Calculated properties

At the HSE06 ΔSCF on r²SCAN geometries level, a defect pair of a carbon-for-nitrogen substitution and a scandium-for-aluminum substitution in AlN (charge +3, atom: Sc with 3 N at 2.03 to 2.09 Å and 1 C at 2.38 Å, part of the defect) (remark: such values missed their lab check, which had only other elements; an unsure alignment) shows a Sc 2p core-level binding energy shift relative to substitutional Sc on the Al site in charge state 0 of 1.93 eV.